First-principles data

| Formula | Symmetry | System | Method | Remark | Result |
|---|---|---|---|---|---|
| the gas-phase reaction Sb(NHMe)3 → SbH(NHMe)2 + HN=CH2 | - | - | transition-state theory on ωB97M(2)//PBE0-D3(BJ) | not checked against measurements | log10 of the HPL rate constant k∞ in s⁻¹ at 200 °C -10.2; log10 of the HPL rate constant k∞ in s⁻¹ at 300 °C -6.1; log10 of the HPL rate constant k∞ in s⁻¹ at 400 °C -3.2 |
| alpha-quartz silicon dioxide | - | Pt interstitial, lowest-energy configuration for each charge state | HSE06 | not checked against measurements | change in formation energy per unit tensile biaxial strain in the (001) plane for charge state +2 with the Fermi level at the valence band maximum -58 meV/%; strain derivative of the defect formation energy for uniaxial stress along [100] (tensile strain positive), charge state +2, EF at the VBM, minimum over defect orientations -69 meV/%; formation energy change per unit tensile strain under [100] uniaxial stress, highest value over orientations, q = +2, EF at the valence band maximum -6 meV/% |
| amorphous Al2O3 with 7.2 F per nm² | - | etch step *AlF + HCl(g) → *AlF-Cl + H (on 1 O) (HCl splitting its H-Cl bond), at a site with one Al that starts bonded to F at 1.78, O at 1.80, O at 1.88, O at 1.88 and O at 1.88 Å, 1.11 nm² cell | rev-vdW-DF2//r²SCAN+rVV10 | not checked against measurements; a lower path may exist; a surface atom is also pulled from its site; one patch of a glass that a learned potential made; one site of one small amorphous model; the surface is metastable, as it has a lower form | activation energy Ea with respect to the adsorbed reactant state 0.41 eV; TS energy relative to isolated reactants -0.23 eV; backward activation energy Ea,b 0.88 eV |
| β-Si3N4(0001), surface coverage 6.0 NH2 nm⁻² and 6.0 NH nm⁻² | - | reaction N-H* + SiMe3(NHSiMe3) → N-SiMe3* + SiMe3(NH2) (first ligand exchange), 1.50 nm² simulation cell | ωB97M-V//r²SCAN+rVV10 with a CCSD(T) cluster correction | r2SCAN+rVV10 missed its lab check on barriers | energy barrier measured from the adsorbed state 2.19 eV; ETS relative to separated reactants 1.50 eV; energy barrier of the reverse surface reaction, from adsorbed products 2.23 eV; energetic span of the reaction path, desorption included (largest rise from any state to a later one) 2.19 eV |
| scission of SiHCl2* into SiCl2* and H* on the (011) face of IrSi terminated by Si (axes b < a < c) | - | - | rev-vdW-DF2 | a lower path, on which other bonds change too, may exist | d(Si–H) at the transition state for the bond being cleaved 3.04 angstrom; modulus of the imaginary harmonic frequency of the transition structure on a rigid slab 714 cm-1; transition-state net Bader charge of the adsorbate 0.11 e; zero-point energy correction to the forward activation energy -0.03 eV |
| Ti2AlN | P63/mmc | - | PBEsol + Boltzmann transport | the same calculation in r2SCAN missed its lab check | a-axis phonon-limited resistivity at 295 K 16.0 μΩ-cm; ρc(295 K), phonon-limited 21.8 μΩ-cm; average electrical resistivity over crystal directions at 295 K, phonon scattering only 17.6 μΩ-cm |
| cubic zinc-blende Ga0.75Sc0.25N with 8.33% of the cations substituted by Al | - | relaxed lattice parameters and positions (zero stress), one Ga32Sc12Al4N48 SQS, no configurational averaging | LDA | not checked against measurements | relative energy (wurtzite phase = 0) 48.9 meV per formula unit |
| polar orthorhombic (Pca21) HfO2 with Be on 9.38% of the cation sites and compensating vacancies on 4.69% of the O sites | - | relaxed lattice parameters and positions (zero stress), one Hf29Be3O61 SQS, no configurational averaging | HSE06 | not checked against measurements; the polar phase is strongly distorted; a more distorted form of the stress-free polar phase is lower | a lattice parameter 5.217 angstrom; lattice parameter b 5.051 angstrom; c 5.036 angstrom |
| I–Ta pair (neutral atoms, isolated) | - | zero of energy at infinitely separated atoms, lowest electronic state obtained | scalar-relativistic Hartree-Fock | not checked against measurements; lacks spin-orbit coupling, which matters here | E_int at R = 1.8 Å 12.61 eV; E_int at R = 2 Å 4.144 eV; E_int at R = 2.2 Å 0.048 eV; E_int at R = 2.4 Å -1.813 eV |
| the aqueous cleavage of the Si-N bond of SiF3-NHSiH3 (a cluster model of silicon nitride) by water | - | 3 further explicit waters, in pure water, associative path | ωB97M-V/C-PCM//B3LYP-D4 | this method missed its lab check; no saddle was found, so a constrained structure stands in for it | relative Gibbs energy of TS4 (Si-N bond breaking, 25 °C, separated reactants set to zero) 0.1 kJ/mol |
| TiN(111) with a full monolayer of O at the next-layer N lattice sites and 1/3 ML H bonded to O | - | (cyclopentadienyl)trimethoxohafnium adsorbed, 0.93 nm² periodic slab, gas held at 10 Pa | transition-state theory on rev-vdW-DF2//r²SCAN+rVV10 | not checked against measurements; crowded by its periodic images | log10 θ_mol,eq (fractional, non-reactive) at 250 °C -5.0 |
| Cl_i in a-InGaZnO4 (quench rate 3 K/ps) | - | mean over sites, Fermi level at the conduction band minimum, against ½Cl2 | DD-PBE0 | a learned potential made the glass; not checked against measurements | charged-state formation energy (q = -1) -0.96 eV |
| gas-phase reaction Al(CH3CH(CH3)O)I2 → AlI2 + CH3CH(CH3)O | - | - | a collision-limit estimate on ωB97M-V//PBE0-D3(BJ) with Lindemann falloff | not checked against measurements | log10 of an upper bound on the rate constant in s⁻¹ at 300 °C, in 100 Pa of N2 -22.7 |
| plasma-free ALD of iridium on (111)-oriented iridium using ethylcyclopentadienyl iridium dicarbonyl and then N2O | - | doses: 10 Pa for 2 s then 100 Pa for 10 s, with 5 s purges | a mean-field microkinetic model on rev-vdW-DF2 (worse than guessing on published processes) | this model missed its lab check; the precursor already loosens a ligand as it lands; the model has no sink for the precursor's carbon, so any that stays limits growth; no sign that the precursor is stable; the precursor may go on decomposing, so the real window may end far lower; the film may be impure; near this end, the outcome rests on a by-product's vapour pressure, which is very unsure | maximum ALD window temperature in a 50–400 °C scan 400 °C |
| niobium trialuminide (NbAl3) | I4/mmm | (213) slab, outer planes as cut: Al/Al/Nb/Al at depths of 0.0/0.4/0.7/1.1 Å, axes: 3.8 × 3.8 × 8.6 Å | rev-vdW-DF2 | not checked against measurements | workfunction 4.30 eV |
| uncovered (111) face of rhodium | - | surface Rh atom (bonded to 9 Rh, and to 2 Si of the adsorbate; 0.2 Å above the adsorbate-free surface's top heavy atom) beside reacted Si2Cl6 (split into 2 × Cl2Si (on Rh) and 2 × Cl (on Rh)), surface coverage 1.01 nm⁻² | RPBE ΔSCF on r²SCAN+rVV10 geometries | its lab check passed, but had no case like this; other products may be lower | Rh 3d5/2 core-level binding energy relative to EF (calibrated against one experimental peak) 307.36 eV; Rh 3d5/2 binding energy shift relative to the substrate peak 0.14 eV |